DFT results

crystal	theory	remark	energy of the substitutional H above the most stable state of H there [eV]	energy of the interstitial H above the most stable state of H there [eV]
H transport along the Σ7 symmetric tilt grain boundary of fcc Ir (boundary plane (321), tilt axis [1̄11])	PBEsol	the same calculation in r2SCAN missed its lab check	1.03	0.00